First-principles data

Compound  Space group  Theory  Crystal density [g/cm³]
tetragonal VMoO$_5$  P4/nmm  r2SCAN+U  3.90